According to HSE06, YbSbO$_{4}$ [#30] has a maximum on-site magnetic moment of 0.98 μ_B and a saturation magnetization of 0.16 T.